Calculated properties

A Zn atom (with a share of the trapped electrons; neighbours O at 1.94 and 1.98 Å; nearest metal Zn at 2.43 Å; 3.74 Å from the defect) at an O vacancy holding one H (charge -1; as H on metal; the missing O was bonded to 2 Ga and 2 Zn; nearest metals Ga at 1.8 Å, Zn at 2.2 Å, Ga at 2.4 Å, Zn at 3.3 Å and Ga at 3.6 Å) in amorphous In-Ga-Zn oxide (In:Ga:Zn = 1:3:2) was studied in LAK ΔSCF on r2SCAN geometries (remark: not checked against measurements; a learned potential made the glass; metals trap two of the electrons, and in HSE06 such forms are almost never as stable as charge +1; without the cell's charged background, about 0.2 eV higher per unit of positive charge), where its zinc 2p core-level binding energy minus its mean value in the film without defects equals 0.38 eV. Within r2SCAN ΔSCF, a Zn atom (with a share of the trapped electrons; neighbours O at 1.96, 2.06 and 2.20 Å; nearest metal Zn at 2.42 Å; 2.44 Å from the defect) at interstitial H (charge -1; as a hydroxyl; nearest metals Zn at 2.3 Å, Zn at 2.3 Å, Zn at 2.4 Å, Zn at 2.6 Å and Zn at 2.9 Å) in amorphous gallium zinc oxide with an atomic Ga:Zn ratio of 1:5 (remark: not checked against measurements; a learned potential made the glass; it may ionize in a larger cell; metals trap two of the electrons, and in HSE06 such forms are almost never as stable as charge +1; includes a lasting rearrangement of the glass; without the cell's charged background, about 0.2 eV higher per unit of positive charge) is found to have a zinc 2p core-level binding energy minus its mean value in the film without defects of -0.59 eV. A Zn atom (with a share of the trapped electrons; neighbours O at 1.96, 2.01 and 2.21 Å; nearest metal Ga at 2.38 Å; 1.82 Å from the defect) at an O vacancy with one H 4.0 Å away (charge -1; as H on metal; the missing O was bonded to 2 Ga and 2 Zn; the metals nearest to the vacant site are Ga at 1.3 Å, Zn at 1.8 Å, Zn at 2.1 Å, Zn at 3.2 Å and Zn at 3.4 Å) in amorphous Ga-Zn oxide (Ga:Zn = 1:1) was studied in LAK ΔSCF on r2SCAN geometries (remark: not checked against measurements; a learned potential made the glass; metals trap two of the electrons; without the cell's charged background, about 0.2 eV higher per unit of positive charge), where its zinc 2p core-level binding energy minus its mean value in the film without defects equals -0.55 eV. A Zn atom (neighbours O at 1.91, 1.98 and 2.08 Å; H at 1.63 Å; nearest metal Zn at 2.73 Å; 1.63 Å from the defect) at interstitial H (charge -1; as H on metal; nearest metals Zn at 1.6 Å, Zn at 1.7 Å, Zn at 2.0 Å, Zn at 2.7 Å and Zn at 3.4 Å) in amorphous Ga-Zn oxide (Ga:Zn = 1:2) was studied in r2SCAN ΔSCF (remark: not checked against measurements; a learned potential made the glass; usually not the lowest form at this charge; without the cell's charged background, about 0.2 eV higher per unit of positive charge), where its zinc 2p core-level binding energy minus its mean value in the film without defects equals -0.01 eV. Within r2SCAN ΔSCF, a Zn atom (neighbours O at 1.88, 1.93, 2.04 and 2.09 Å; nearest metal Zn at 2.81 Å) in amorphous In-Zn oxide (In:Zn = 1:5) (defect-free, quenched sample 5) (remark: not checked against measurements; a learned potential made the glass) is found to have a zinc 2p core-level binding energy minus its mean value in the film without defects of 0.24 eV.